First-principles data

Crystal	Space group	Case	Functional	Magnetic moment [μB per atom]
FePtPdNi	Pmmm, no. 47	+2% uniaxial strain parallel to [010]	LDA	1.2
Fe2CoNi5	Pmmm, no. 47	-	PBE	1.3
Nb2RhCoAl4	R-3m, no. 166	P = 12 GPa	WC	0.6
Ti3V2S2Se8	P3m1	on the lattice of Zr3V2S2Se8	LDA	0.1